Simulation summary

| crystal | space group | case | functional | result |
|---|---|---|---|---|
| monoclinic titanium trisulphide (TiS$_3$) | P2$_1$/m | Al substituting for Ti (AlTi), 1 in 8 | rVV10 | energy of substitution 2.4 eV |
| (110)-oriented cubic AlCoRh$_2$ surface | Fm$\bar{3}$m | 8.3 Å film | PBEsol | net magnetic moment μ 0.8 Bohr magnetons per atom |